crystal; method; remark; activation barrier from the separately adsorbed reactants [eV]
step in which adsorbed CCH2CH2C and adsorbed O react to give adsorbed CCH2CHC and adsorbed OH on Ir(211); RPBE//rev-vdW-DF2; -; 1.46
step in which adsorbed CH3C(O)O and adsorbed O react to give adsorbed CH2C(O)O and adsorbed OH on Mo(111); r2SCAN+rVV10//rev-vdW-DF2; the same calculation in rev-vdW-DF2 missed its lab check; 0.66
the reaction AlH3F* + RuF4* → RuHF4* + AlH2F* on Ru(0001); RPBE//rev-vdW-DF2; only an estimate, as no saddle converged; 1.74
reaction (MeCp)* + O* → cyclo[C(CH2)CHCHCHCH]* + OH* on Rh(111); rev-vdW-DF2; "this method missed its lab check; the barrier may be too low, as DFT didn't follow the whole path"; 1.10